{"formula": "β-Si3N4", "case": "germanium substitutional on nitrogen, charge 0, spin 1/2, on the N site with 3 Si at a mean 1.73 Å, about C3h symmetry, nucleus: N with 3 Si at 1.73 Å, 5.77 Å from the atom with the most spin, mean of 2 alike", "xc": "PBEsol on HSE06 geometries", "remark": "this charge is never the stable one", "a_iso(¹⁴N) [MHz]": 0.56, "dipolar hyperfine coupling T of ¹⁴N (A∥ = A_iso + 2T) [MHz]": 0.28, "¹⁴N NQCC [MHz]": -2.14, "net spin within the atom's Voronoi cell [electrons]": 0.005}
{"formula": "wurtzite GaN", "sg": "P63mc", "case": "Al on Ga's site next to a vacancy of Ga, charge -1, spin 1, about C1 symmetry, nucleus: N with 3 Ga at 1.86 to 1.87 Å, 3.47 Å from the atom with the most spin", "xc": "DD-PBE0 on HSE06 geometries", "a_iso(¹⁴N) [MHz]": 4.56, "dipolar hyperfine coupling T of ¹⁴N (A∥ = A_iso + 2T) [MHz]": 2.29, "¹⁴N NQCC [MHz]": -1.61, "net spin within the atom's Voronoi cell [electrons]": 0.093}
{"formula": "wurtzite AlN", "sg": "P63mc", "case": "vacancy of Al next to interstitial H, charge 0, spin 1, about Cs symmetry, nucleus: N with 3 Al at 1.83 to 1.84 Å, 3.35 Å from the atom with the most spin", "xc": "r2SCAN on HSE06 geometries", "remark": "in a test radical the isotropic part was over 25% off the all-electron value", "a_iso(¹⁴N) [MHz]": 13.5, "dipolar hyperfine coupling T of ¹⁴N (A∥ = A_iso + 2T) [MHz]": 6.69}
{"formula": "Si2N2O", "sg": "Cmc2_1, no. 36", "case": "vacant silicon site paired with a fluorine substitutional on oxygen, charge -1, spin 1, about C1 symmetry, nucleus: N with 2 Si at 1.68 to 1.69 Å, with the most spin", "xc": "PBEsol on HSE06 geometries", "a_iso(¹⁴N) [MHz]": 18.9, "dipolar hyperfine coupling T of ¹⁴N (A∥ = A_iso + 2T) [MHz]": 15.5, "¹⁴N NQCC [MHz]": 4.31, "net spin within the atom's Voronoi cell [electrons]": 0.667}